Calculated properties

Formula, Space group, Method, Result
CaZn2, "Fd-3m, cubic", r2SCAN, mean Bader charge (Ca) 1.29 e; mean Bader charge (Zn) -0.65 e
La4PTe3, "R-3m, rhombohedral", r2SCAN+rVV10, mean Bader charge (La) 1.54 e; mean Bader charge (P) -1.89 e; mean Bader charge (Te) -1.43 e
Y2VPd9, "P4/mmm, tetragonal", r2SCAN, mean Bader charge (Y) 1.73 e; mean Bader charge (V) 1.28 e; mean Bader charge (Pd) -0.53 e
TlIn3F10, "Pmma, orthorhombic", r2SCAN, mean Bader charge (Tl) 0.92 e; mean Bader charge (In) 2.24 e; mean Bader charge (F) -0.76 e
NbNiSe5, "Cmcm, orthorhombic", r2SCAN+rVV10, mean Bader charge (Ni) 0.47 e; mean Bader charge (Nb) 1.68 e; mean Bader charge (Se) -0.43 e
Cs2ZnPb, Cmcm, r2SCAN, mean Bader charge (Cs) 0.66 e; mean Bader charge (Zn) -0.23 e; mean Bader charge (Pb) -1.10 e
RbNaIn2I6, "R3, rhombohedral", r2SCAN+rVV10, mean Bader charge (Rb) 0.84 e; mean Bader charge (Na) 0.88 e; mean Bader charge (In) 0.93 e; mean Bader charge (I) -0.60 e
UBi, Pm-3m, r2SCAN+rVV10, mean Bader charge (U) 1.08 e; mean Bader charge (Bi) -1.08 e
CaGaNbO5, "C2/c, monoclinic", r2SCAN, mean Bader charge (Ca) 1.65 e; mean Bader charge (Ga) 1.95 e; mean Bader charge (Nb) 2.93 e; mean Bader charge (O) -1.31 e
GdPt2In, "P6_3/mmc, hexagonal", r2SCAN, mean Bader charge (Gd) 1.69 e; mean Bader charge (Pt) -1.16 e; mean Bader charge (In) 0.63 e
C20H12ClNO4S, "P-1, triclinic", r2SCAN+rVV10, mean Bader charge (C) 0.25 e; mean Bader charge (H) 0.09 e; mean Bader charge (O) -1.20 e; mean Bader charge (N) -1.30 e; mean Bader charge (S) 0.29 e; mean Bader charge (Cl) -0.27 e
CsGa(SeO4)2, P-3, r2SCAN, mean Bader charge (Cs) 0.92 e; mean Bader charge (Ga) 2.12 e; mean Bader charge (Se) 3.01 e; mean Bader charge (O) -1.13 e
K2PoCl6, "P2_1/c, monoclinic", r2SCAN+rVV10, mean Bader charge (K) 0.87 e; mean Bader charge (Po) 2.00 e; mean Bader charge (Cl) -0.62 e
LiYPt2Ga2, "P-3m1, trigonal", r2SCAN, mean Bader charge (Li) 0.86 e; mean Bader charge (Y) 1.84 e; mean Bader charge (Pt) -1.67 e; mean Bader charge (Ga) 0.31 e
KAg2NpCl8, P-1, r2SCAN+U, mean Bader charge (K) 0.90 e; mean Bader charge (Ag) 0.72 e; mean Bader charge (Np) 2.36 e; mean Bader charge (Cl) -0.59 e
BaLaGa4, "Immm, orthorhombic", r2SCAN, mean Bader charge (Ba) 1.20 e; mean Bader charge (La) 1.49 e; mean Bader charge (Ga) -0.67 e
AgCdGaTe3, "Cm, monoclinic", r2SCAN+rVV10, mean Bader charge (Ag) 0.14 e; mean Bader charge (Cd) 0.59 e; mean Bader charge (Ga) 0.72 e; mean Bader charge (Te) -0.48 e
CsGd(SO4)2, R32, r2SCAN, mean Bader charge (Cs) 0.93 e; mean Bader charge (Gd) 2.34 e; mean Bader charge (S) 4.10 e; mean Bader charge (O) -1.43 e
La4OsBr4, C2/c, r2SCAN+rVV10, mean Bader charge (La) 1.39 e; mean Bader charge (Os) -2.44 e; mean Bader charge (Br) -0.78 e
NbPd5, "Cmmm, orthorhombic", r2SCAN, mean Bader charge (Nb) 1.56 e; mean Bader charge (Pd) -0.31 e
SrCoZn11, "C2/m, monoclinic", r2SCAN, mean Bader charge (Sr) 1.30 e; mean Bader charge (Co) -0.23 e; mean Bader charge (Zn) -0.10 e
PdPt5As, P4/mmm, r2SCAN, mean Bader charge (Pd) 0.13 e; mean Bader charge (Pt) -0.14 e; mean Bader charge (As) 0.55 e
Cu4SbP10, "R3m, rhombohedral", r2SCAN, mean Bader charge (Cu) 0.23 e; mean Bader charge (Sb) 0.43 e; mean Bader charge (P) -0.14 e
NaMn6(P3O10)(P2O7)2, P21/m, r2SCAN+U, mean Bader charge (Na) 0.92 e; mean Bader charge (Mn) 1.62 e; mean Bader charge (P) 3.89 e; mean Bader charge (O) -1.58 e
C10H18O2, "C2, monoclinic", r2SCAN+rVV10, mean Bader charge (C) 0.10 e; mean Bader charge (H) 0.08 e; mean Bader charge (O) -1.20 e
Ca3Pt3Si, "C2/m, monoclinic", r2SCAN, mean Bader charge (Ca) 1.39 e; mean Bader charge (Pt) -1.69 e; mean Bader charge (Si) 0.91 e
LuBiO4, I41/a, r2SCAN, mean Bader charge (Lu) 2.28 e; mean Bader charge (Bi) 2.54 e; mean Bader charge (O) -1.20 e
Hf6Zn6N, "Fd-3m, cubic", r2SCAN, mean Bader charge (Hf) 0.99 e; mean Bader charge (Zn) -0.67 e; mean Bader charge (N) -1.95 e
NbPdCu, I4mm, r2SCAN, mean Bader charge (Nb) 0.85 e; mean Bader charge (Pd) -0.60 e; mean Bader charge (Cu) -0.25 e
Mn2Al9, "P2_1/c, monoclinic", r2SCAN, mean Bader charge (Mn) -3.04 e; mean Bader charge (Al) 0.67 e
Ti2FeB2, "Cmmm, orthorhombic", r2SCAN, mean Bader charge (Ti) 1.45 e; mean Bader charge (Fe) -0.76 e; mean Bader charge (B) -1.07 e
CaCu2In9, "I4_1/amd, tetragonal", r2SCAN, mean Bader charge (Ca) 1.40 e; mean Bader charge (Cu) -0.30 e; mean Bader charge (In) -0.09 e